Calculated properties

harmonic transition-state theory on optB88-vdW//rev-vdW-DF2 gives the dissociation of adsorbed AlI₃ into adsorbed AlI₂ and I on the Cl-covered, Al-terminated Al₃Ta(110) surface (8.6 Cl nm⁻²) (supercell area of 1.4 nm²) (remark: the same calculation in rev-vdW-DF2 missed its lab check on clean surfaces' barriers; the surface itself rearranges; the layer rearranges into a lower form than its reference; the layer has a lower arrangement that the search missed; counts from the reactant's rearranged layer; may include a further rebuilding of the surface; may be too fast, as any rise to the separated fragments isn't counted) a log10(kf/s⁻¹) at 200 °C of -1.2, a log10(kf/s⁻¹) at 300 °C of 1.2 and a log10(kf/s⁻¹) at 400 °C of 2.8.
r2SCAN on HSE06 geometries predicts that the C-Al pair (C_O–Al_Zr) in ZrHfO₄ in Pc (polar orthorhombic phase, Hf and Zr in alternate (001) planes, charge 0, spin 1/2, on the O site with 1 Hf and 2 Zr at a mean 2.11 Å, about C1 symmetry, nucleus: C with 1 O at 1.48 Å, 1 Al at 1.94 Å and 1 Hf at 2.31 Å, part of the defect and with the most spin) (remark: in a test radical the isotropic part was over 25% off the all-electron value) has an isotropic HFCC for ¹³C of 154 MHz and a ¹³C anisotropic hyperfine parameter b (A∥ = a + 2b) of 69.9 MHz.
r2SCAN+rVV10 predicts that a single In adatom on TiN(111), with a full layer of F in the places of the next N (remark: an idealized termination) has a nearest-neighbour distance to F at the saddle point for the most facile hop of 2.38 angstrom, an adatom z coordinate at the saddle point of the easiest hop, with the clean surface's topmost atom at z = 0 of 2.02 angstrom, a Bader charge at the saddle point of the lowest-barrier hop of 0.86 e and an absolute Hirshfeld spin moment of the adatom at the saddle point of the easiest hop of 0.00 Bohr magnetons.
r2SCAN gives a self-supporting film (orientation (100), thickness 1.91 nm) of OsSi in Pm3̄m (thickness 13 atomic layers, two Si-terminated surfaces, T = 300 K, I ∥ [010], resolved by atomic-sphere weights) (remark: magnetic here, unlike the bulk, perhaps spuriously; functionals differ widely on its moments; another spin state competes) a relative contribution of atomic layer 1 from the top (silicon) to the ballistic conductance of 10.1 %, a relative contribution of atomic layer 2 from the top (osmium) to the ballistic conductance of 15.6 %, a relative contribution of atomic layer 3 from the top (silicon) to the ballistic conductance of 2.8 %, a relative contribution of atomic layer 4 from the top (osmium) to the ballistic conductance of 10.0 %, a relative contribution of atomic layer 5 from the top (silicon) to the ballistic conductance of 2.8 % and a relative contribution of atomic layer 6 from the top (osmium) to the ballistic conductance of 7.6 %.
r2SCAN predicts that the Hf-C pair (Hf_Si–C_Si) in β-Si₃N₄ (charge state -2) has an atoms-in-molecules (AIM) charge of one nitrogen atom 3.2 Å from the defect's center of -2.12 e, an atoms-in-molecules (AIM) charge of one silicon atom 3.3 Å from the defect's center of 3.07 e, a Bader charge on a single N atom at 3.4 Å from the defect centre, the lower of 2 distinct values there of -2.30 e, a q_Bader(N) for one atom 3.4 Å from the defect center (higher of 2 distinct values at this distance) of -2.13 e, an average net Bader charge of 2 silicon atoms at a distance of 3.5 Å from the defect centre of 3.07 e and an atoms-in-molecules (AIM) charge of one nitrogen atom 3.6 Å from the defect's center of -2.19 e.
HSE06 on r2SCAN geometries predicts that a hydroxyl's O at interstitial H (charge -1; with two electrons trapped on metals) in amorphous 4:2:3 indium-gallium-zinc oxide (remark: such values missed their lab check; a learned potential made the glass; most sites may ionize in a larger cell; some sites include a lasting rearrangement of the glass; most sites are probably less stable than at charge +1) has a ¹⁷O NMR quadrupolar coupling magnitude abs(C_Q), averaged over the 6 sites with 2 O–In and 1 O–Zn bonds each of 5.30 MHz.
binary-encounter-Bethe (BEB) theory on G0W0 levels//ωB97X-D3(BJ) gives gaseous In(C5Me5) (name: (pentamethylcyclopentadienyl)indium) (remark: not checked against measurements) a total ionization cross section at an incident electron energy of 50 eV of 30.9 Å², a total ionization cross section at an incident electron energy of 70 eV of 32.2 Å², a total ionization cross section at an incident electron energy of 100 eV of 31.0 Å², a total ionization cross section at an incident electron energy of 200 eV of 24.4 Å², a total ionization cross section at an incident electron energy of 500 eV of 14.3 Å² and a total ionization cross section at an incident electron energy of 1000 eV of 8.69 Å².
r2SCAN ΔSCF gives an In atom (with a share of the trapped electrons; neighbours O at 2.15, 2.16, 2.23 and 2.32 Å; nearest metal Ga at 2.97 Å; 1.83 Å from the defect) at an O vacancy (charge 0; the missing O was bonded to 1 In and 2 Ga; nearest metals Ga at 1.8 Å, In at 1.8 Å, Ga at 2.6 Å, Ga at 3.3 Å and Ga at 3.3 Å) in amorphous 1:4:1 indium-gallium-zinc oxide (remark: not checked against measurements; a learned potential made the glass) an In 3d core-level shift (CLS) from the mean In binding energy in the pristine film of -0.54 eV.
G0W0@ωB97X-D3(BJ)//ωB97X-D3(BJ) predicts that gaseous RhF4 (name: rhodium tetrafluoride) (remark: not checked against measurements) has an EB of occupied level 7 (numbered from the HOMO, degenerate levels grouped) of 15.7 eV, an EB of occupied level 8 (numbered from the HOMO, degenerate levels grouped) of 16.1 eV, an EB of occupied level 9 (numbered from the HOMO, degenerate levels grouped) of 16.2 eV, an EB of occupied level 10 (numbered from the HOMO, degenerate levels grouped) of 16.5 eV, an EB of occupied level 11 (numbered from the HOMO, degenerate levels grouped) of 17.7 eV and an EB of occupied level 12 (numbered from the HOMO, degenerate levels grouped) of 18.1 eV.
PBEsol at r2SCAN's lattice gives Ge on Y's site next to N on O's site in cubic Y2O3 in Ia-3 (charge -2, C1 symmetry, local vibrational mode: the only one, mainly a stretch of Ge-N) (remark: its lab check passed, but had no case like this) a harm. freq. of 665 cm-1.
r2SCAN predicts that Zn interstitial at the P-core 30° Shockley partial dislocation in AlP in F4̄3m (Burgers vector 1/6⟨112⟩, line along ⟨110⟩, glide plane (111), core structure: glide set, with its core atoms paired along the line, one defect per 15.5 Å of line) (remark: this method missed its lab check in Si; the clean dislocation would itself be charged) has a defect–dislocation interaction energy at EF = Eg/2 above the VBM, attraction counted as positive, charge 0 at the core and +2 in bulk of 2.15 eV.
RPBE predicts that Ag substituting for Al at the Σ5 (310)[001] symmetric tilt grain boundary in θ-CuAl2 (1.1 solute atoms per nm²) (remark: not checked against measurements; may include another fault beside the boundary) has an E_seg (best site, relative to the matching site in bulk CuAl₂, negative if bound) of -0.46 eV.
r2SCAN predicts that Al₀.₇₅Sc₀.₂₅N:Zn,Hf (8.33 and 8.33 cat%, respectively), layered hexagonal structure with the layers fixed flat (cell and ions relaxed to zero stress, single Al₂₈Sc₁₂Hf₄Zn₄N₄₈ SQS cell) (remark: not checked against measurements) has an E − Ewz of 86.5 meV per formula unit.
LAK gives Ti-for-Ta substitution in the TiN(001)/a-Ta₂O₅/TiN(001) stack (excess O: 5.2 nm⁻²) (2.6 Å from the outermost electrode layer at interface 1, site with 1 N + 6 O nearest neighbours, areal density 8.6×10¹³ cm⁻²) (remark: one site in one model) a defect-induced gain in Bader electrons of the electrode of -0.35 and a qB(Ti), the net Bader charge of 2.37 e.
PBEsol at r2SCAN's lattice gives a vacancy of N next to interstitial H in BN in F-43m (charge 0, C3v symmetry) a length of the defect's H-B bond of 1.123 angstrom.
r2SCAN on HSE06 geometries gives the Zr-Zr pair (Zr_Si–Zr_Si) in low quartz (SiO₂) (charge -1, spin 1/2, about C1 symmetry, nucleus: Zr with 4 O at 1.97 to 1.99 Å, part of the defect and with the most spin) (remark: not checked against measurements; a lower, rearranged state exists) a ⁹¹Zr quadrupole coupling constant CQ of 55.7 MHz.
PBEsol ΔSCF on r2SCAN+rVV10 geometries predicts that a surface Hf atom (bonded to 6 O, and to F of the adsorbate; 1.6 Å below the adsorbate-free surface's top heavy atom) beside reacted WF6 (split into F5H2NW (with NH2 from the slab, on Hf and O) and F (on Hf)) on aminated monoclinic HfO2(001), with 3.8 bridging NH2 and 3.8 bridging OH per nm² (coverage 0.95 per nm²) (remark: its lab check passed, but had no case like this; the surface is metastable, as it has a lower form; its calibration, in a metal, may not carry over; other products may be lower; less sure for a transition metal in a compound) has a binding energy Eb of the hafnium 4f7/2 level with respect to the vacuum level of the surface without adsorbates (calibrated to one measured line) of 20.82 eV.
r2SCAN+rVV10 predicts that a single Mn adatom at an A step (with a square microfacet) of Os(0001) has an E(step foot) − E(terrace) of -1.100 eV.
PBEsol on HSE06 geometries gives interstitial H (charge +1; 0.2 Å into the amorphous SiO2 from the SiO2/HfO2 interface nearest the channel's lower face; nearest its centre are H at 0.0 Å, O at 1.0 Å and O at 1.8 Å) in a stack of HfO2/SiO2 on Si(110) (remark: atoms' shifts narrowly missed their lab check; one small model of the interface) a defect-induced Si 2p BE shift in the initial-state approximation (one atom, 3.4 Å from the defect center) of 0.12 eV, a defect-induced O 1s BE shift in the initial-state approximation (one atom, 3.4 Å from the defect center) of -0.02 eV, a defect-induced O 1s BE shift in the initial-state approximation (one atom, 3.5 Å from the defect center) of 0.38 eV and a defect-induced O 1s BE shift in the initial-state approximation (one atom, 3.6 Å from the defect center) of 0.05 eV.
r2SCAN predicts that grain boundary diffusion of Nb in bcc Mo along the Σ3(111)[11̄0] symmetric tilt boundary (remark: this method missed its lab check) has an energy barrier for migration along [11̄0] of the pair formed by Nb on a Mo site and a Mo vacancy of 1.49 eV, an energy barrier for migration along [112̄] of the pair formed by Nb on a Mo site and a Mo vacancy of 1.49 eV, an Em of the Nb interstitial/interstitialcy along [11̄0] of 2.04 eV and an Em of the Nb interstitial/interstitialcy along [112̄] of 2.04 eV.
binary-encounter-Bethe (BEB) theory on G0W0 levels//ωB97X-D3(BJ) predicts that gaseous V(NMe2) (name: (dimethylamido)vanadium) (remark: not checked against measurements) has a total ionization cross section at an incident electron energy of 50 eV of 13.8 Å², a total ionization cross section at an incident electron energy of 70 eV of 14.4 Å², a total ionization cross section at an incident electron energy of 100 eV of 13.9 Å², a total ionization cross section at an incident electron energy of 200 eV of 11.1 Å², a total ionization cross section at an incident electron energy of 500 eV of 6.59 Å² and a total ionization cross section at an incident electron energy of 1000 eV of 4.02 Å².
HSE06 on r2SCAN geometries predicts that an O atom (neighbours Ga at 1.88 Å (which has 4 O), Ga at 1.92 Å (3 O), Ga at 2.04 Å (5 O); 3.17 Å from the defect) at an O vacancy holding one H (charge 0; as H on metal; the missing O was bonded to 1 Ga and 2 Zn; nearest metals Zn at 1.6 Å, Ga at 1.9 Å, Zn at 1.9 Å, Ga at 3.3 Å and Ga at 3.4 Å) in amorphous oxide of Ga and Zn in the atomic ratio 1:1 (remark: not checked against measurements; a learned potential made the glass; this form is never the stable one in HSE06) has a ¹⁷O isotropic hyperfine coupling constant of -41.9 MHz, a principal value of A(¹⁷O) with the smallest magnitude of -31.1 MHz, a principal ¹⁷O hyperfine coupling constant of intermediate magnitude of -31.6 MHz and a principal ¹⁷O hyperfine coupling constant of largest magnitude of -63.1 MHz.
r2SCAN+rVV10 predicts that an unsupported 6-cation-layer (100) slab cleaved from ferroelectric o-Hf₀.₅Zr₀.₅O₂ (Pca21) (polar along c, Hf and Zr alternating plane by plane, 1×2 supercell, clean, 1 Ca replacing Hf and 1 missing O per 51 Å² cell, dopants placed in the subsurface cation layer of the face that had the lower vacuum level prior to doping) (remark: this method missed its lab check; includes a move of the O vacancy to the surface; the doped film is only metastable with the dopants in the middle; includes a rearrangement of a face with the dopants in the middle) has an E(Ca at site) − E(Ca at mid-film), negative if favorable of -0.638 eV per Ca.
HSE06 predicts that interstitial Ir in wurtzite GaN in P63mc (charge +2, spin 1/2, about Cs symmetry) (remark: this charge is never the stable one) has a spin population summed over all Ga atoms of 0.03 electrons, a spin population summed over all Ir atoms of 0.52 electrons and a spin population summed over all N atoms of 0.45 electrons.